First-principles data

Task: estimate the PBEsol+D3(BJ) result for InAuCu₂ (F-43m) (pressure: 4 GPa).
Answer: density of states within about 0.2 eV of the Fermi level 0.252 states/eV per atom and mean Fermi velocity 13.12 10⁵ m/s

Task: estimate the SCAN result for SiGa (F-43m).
Answer: density of states within about 0.2 eV of the Fermi level 0.562 states/eV per atom and mean Fermi velocity 7.950 10⁵ m/s

Task: estimate the LAK result for InSn₂N (P6₃/mmc).
Answer: density of states within about 0.2 eV of the Fermi level 0.316 states/eV per atom

Q: What does PBEsol give for W₂NbCN₂ (P-6m2) (-1.6% equibiaxial strain in (0001))?
A: The density of states within about 0.2 eV of the Fermi level is 0.284 states/eV per atom, the energy relative to the unstrained cell is 14.04 meV/atom and the mean in-plane stress, positive in tension is -13.83 GPa.

Task: estimate the GFN1-xTB (tight binding) result for a sheet of NbWSe4 (+1% biaxial strain in its plane).
Answer: density of states within about 0.2 eV of the Fermi level 0.700 states/eV per atom, energy relative to the unstrained cell 1.762 meV/atom and mean in-plane stress, positive in tension 0.819 N/m

Q: What does LDA give for P₂OSe₂ (P4/nmm) (remark: doubtful)?
A: The density of states within about 0.2 eV of the Fermi level is 0.073 states/eV per atom.

Q: What does PBEsol give for ZnPd₂Ti (P4/mmm) (remark: doubtful: the k-mesh, or the interpolation on it, may be too coarse)?
A: The density of states within about 0.2 eV of the Fermi level is 0.894 states/eV per atom and the mean Fermi velocity is 2.760 10⁵ m/s.

Task: estimate the optB88-vdW result for MoTiNbN₃ (Amm2) (+0.8% equibiaxial strain in (001)).
Answer: density of states within about 0.2 eV of the Fermi level 0.115 states/eV per atom, energy relative to the unstrained cell 2.952 meV/atom and mean in-plane stress, positive in tension 5.755 GPa

Q: What does PBE give for Sn7C (P-43m)?
A: The density of states within about 0.2 eV of the Fermi level is 0.326 states/eV per atom.

Task: estimate the LAK result for rock-salt NbN.
Answer: density of states within about 0.2 eV of the Fermi level 0.453 states/eV per atom

Q: What does LDA give for WSe₃ (P4/nmm)?
A: The density of states within about 0.2 eV of the Fermi level is 0.338 states/eV per atom.

Q: What does PW91 give for NiCoSi₄ (P4/mmm) (-2.25% [100] uniaxial strain)?
A: The density of states within about 0.2 eV of the Fermi level is 0.200 states/eV per atom.